DFT results

- AgI7Br2 in C2: r2SCAN+rVV10 magnetic moment per atom 0.00 Bohr magnetons per atom
- Fe3GaS6 in P1: r2SCAN+rVV10 cell volume per atom 21.1 Å³ per atom
- LiNiO2 in C2/m: r2SCAN+rVV10 ρ_calc 4.94 g/cm^3, signed distance to the hull of all other phases (positive above) 19 meV/atom, cohesion energy 4.64 eV per atom, total DOS at the Fermi energy 0.14 per eV per atom; vs experimental value: LiNiO2 (layered, R-3m): density 4.8 g/cm³ (theoretical (crystallographic) density)
- Na3Rh4Ge4 in I-43m: r2SCAN enthalpy of formation -0.49 eV per atom
- Na2TaNbO6 in R3: r2SCAN cell volume per atom 11.9 Å³ per atom
- zircon-type ScAsO4 in I41/amd: r2SCAN cell volume per atom 11.5 Å³ per atom
- Li3Mn2In3O8 in C222: r2SCAN+U ρ_calc 5.74 g/cm^3, signed distance to the hull of all other phases (positive above) 10 meV/atom
- tetragonal BiOBr: r2SCAN ρ_calc 7.70 g/cm^3, signed distance to the hull of all other phases (positive above) -69 meV/atom, cohesion energy 3.37 eV per atom; vs experimental value: density 8.08 g/cm³ (288 K)
- Cs2Rb3AgAu4 in R-3m: r2SCAN+rVV10 enthalpy of formation -0.17 eV per atom
- LiGdSiSe4 in Pnma: r2SCAN calculated bandgap energy 1.94 eV
- Fe6ZnGa in Fm-3m: r2SCAN cell volume per atom 12.1 Å³ per atom
- AgBi3S5 in C2/m: r2SCAN+rVV10 enthalpy of formation -0.40 eV per atom; vs experimental value: formation enthalpy -323.4 kJ/mol (298 K, EMF)
- LuTaOs2 in Pm-3m: r2SCAN ρ_calc 17.92 g/cm^3, signed distance to the hull of all other phases (positive above) -68 meV/atom, cohesion energy 7.59 eV per atom, total DOS at the Fermi energy 0.11 per eV per atom
- CaCoO3 in P21/c: r2SCAN+U calculated smallest direct gap 0.31 eV
- Sr2ScUO6 in I4/m: PBE magnetic moment per atom 0.10 Bohr magnetons per atom
- LiF3 in R-3m: PBE cell volume per atom 11.8 Å³ per atom